Within GFN1-xTB (tight binding), In<sub>4</sub>N<sub>3</sub>P (Cm, No. 8) ((001) plane strained biaxially by +2.4%, remaining dimensions unchanged) is found to have an elastic strain energy of 10.94 meV per atom and a mean in-plane normal stress in the tension-positive convention of 3.533 GPa.

the yttrium gallium aluminum nitride Y<sub>2</sub>GaAlN<sub>4</sub> (C2/m, No. 12) was studied in HSE06, where its computed minimum vertical band gap equals 2.766 eV.

PtSn2Ta2S10 (P-3m1) was studied in rev-vdW-DF2, where its density equals 5.961 g/cc, its average nearest-neighbor distance equals 2.503 Å, its lattice parameter along the a axis equals 3.531 Å, its unit-cell parameter c equals 28.76 Å and its mean bond length between the Ta site and its 6 nearest neighbours equals 2.509 Å.

Within r2SCAN, PbTeWO6 (P3) (remark: doubtful: two programs disagree under PBEsol) is found to have a harmonic mean of the directional hole effective masses of 1.611 m₀.

Within MACE-MPA-0 (machine-learned potential), FePt2Ni (P4/mmm) (+0.5% uniaxial strain along [100]) is found to have a V/N of 13.8 Å³/atom.

Within vdW-DF-cx, Sn4SiGe3 (Pmm2) (remark: doubtful: it includes the strain energy of another functional's geometry) is found to have a formation energy of 0.09 eV/atom.

Within PBEsol, the lanthanum scandium zinc nitride LaSc<sub>2</sub>ZnN (P4/mmm, No. 123) is found to have a density of 5.248 g/cc, an average nearest-neighbor distance of 2.452 Å, a lattice parameter along the a axis of 4.430 Å, a unit-cell parameter c of 4.969 Å and a mean bond length between the La site and its 2 nearest neighbours of 2.485 Å.

Within PBEsol, the cadmium aluminum phosphide Cd<sub>3</sub>Al<sub>2</sub>P<sub>4</sub> (C2/c, No. 15) is found to have a lowest zone-centre optic mode frequency (negative when imaginary) of 40.58 cm^-1.

Within HSE06, RbCeTe2 (R-3m) is found to have a total magnetic moment per atom of 0.25 Bohr magnetons per atom.

Within PBEsol, the cobalt titanium sulfide Co<sub>3</sub>Ti<sub>2</sub>S<sub>2</sub> (R-3m, No. 166) (in the unit cell of Co<sub>3</sub>Sn<sub>2</sub>S<sub>2</sub>) is found to have a density of states N(E) averaged over approximately E<sub>F</sub> ± 0.2 eV of 0.863 states/eV per atom, a spin polarization ratio near the Fermi energy of 24.35 % and a maximum local spin moment of 0.371 μ_B.

the Mg-Zr-Ru-Rh compound MgZrRuRh (P-42m, No. 111) was studied in MS-PBEl (remark: doubtful: it includes the strain energy of another functional's geometry), where its formation energy equals -0.56 eV/atom.

Al<sub>2</sub>SeS (P-3m1, No. 164) was studied in rev-vdW-DF2, where its lowest zone-centre optic mode frequency (negative when imaginary) equals 22.51 cm^-1.